Calculated properties

Crystal, Case, Functional, Remark, Result
gaseous WO(OH)2, name: dihydroxooxotungsten, ωB97M-V//ωB97X-D3(BJ), -, W 5d share of the orbital emptied by vertical ionization 62 %; W 6s share of the orbital emptied by vertical ionization 34 %; root-mean-square radius of the orbital emptied by vertical ionization 1.4 Å
gaseous WHCl3, name: trichlorohydridotungsten, ωB97M-V//ωB97X-D3(BJ), -, W 5d share of the orbital emptied by vertical ionization 73 %; Cl 3p share of the orbital emptied by vertical ionization 24 %; root-mean-square radius of the orbital emptied by vertical ionization 1.6 Å
gaseous WO(NH2), name: amidooxotungsten, ωB97M-V//ωB97X-D3(BJ), -, W 5d share of the orbital emptied by vertical ionization 46 %; W 6s share of the orbital emptied by vertical ionization 33 %; O 2p share of the orbital emptied by vertical ionization 11 %; share of the orbital emptied by vertical ionization that lies outside the free atoms' occupied shells 6 %; root-mean-square radius of the orbital emptied by vertical ionization 1.5 Å
gaseous WH2, name: tungsten dihydride, ωB97M-V//ωB97X-D3(BJ), -, W 5d share of the orbital emptied by vertical ionization 99 %; root-mean-square radius of the orbital emptied by vertical ionization 1.2 Å
gaseous WSCl2, name: dichlorosulfidotungsten, ωB97M-V//ωB97X-D3(BJ), a ground state's spin is unsure, W 5d share of the orbital emptied by vertical ionization 73 %; Cl 3p share of the orbital emptied by vertical ionization 25 %; root-mean-square radius of the orbital emptied by vertical ionization 1.6 Å
gaseous W(NtBu)2(NMe2), name: bis(tert-butylimido)(dimethylamido)tungsten, ωB97M-V//ωB97X-D3(BJ), -, W 5d share of the orbital emptied by vertical ionization 56 %; W 6s share of the orbital emptied by vertical ionization 27 %; N 2p share of the orbital emptied by vertical ionization 12 %; root-mean-square radius of the orbital emptied by vertical ionization 1.6 Å
gaseous WBr4, name: tungsten tetrabromide, ωB97M-V//ωB97X-D3(BJ), -, W 5d share of the orbital emptied by vertical ionization 61 %; Br 4p share of the orbital emptied by vertical ionization 37 %; root-mean-square radius of the orbital emptied by vertical ionization 1.9 Å
gaseous WCl4, name: tungsten tetrachloride, ωB97M-V//ωB97X-D3(BJ), -, W 5d share of the orbital emptied by vertical ionization 62 %; Cl 3p share of the orbital emptied by vertical ionization 34 %; root-mean-square radius of the orbital emptied by vertical ionization 1.7 Å
gaseous WCl5(PMe3), name: pentachloro(trimethylphosphine)tungsten, ωB97M-V//ωB97X-D3(BJ), -, W 5d share of the orbital emptied by vertical ionization 63 %; Cl 3p share of the orbital emptied by vertical ionization 33 %; root-mean-square radius of the orbital emptied by vertical ionization 1.8 Å
gaseous W(CO)(PH3), name: carbonyl(phosphine)tungsten, ωB97M-V//ωB97X-D3(BJ), -, W 5d share of the orbital emptied by vertical ionization 66 %; O 2p share of the orbital emptied by vertical ionization 16 %; C 2p share of the orbital emptied by vertical ionization 11 %; root-mean-square radius of the orbital emptied by vertical ionization 1.7 Å
gaseous WMe3, name: trimethyltungsten, ωB97M-V//ωB97X-D3(BJ), -, W 5d share of the orbital emptied by vertical ionization 90 %; H 1s share of the orbital emptied by vertical ionization 8 %; root-mean-square radius of the orbital emptied by vertical ionization 1.4 Å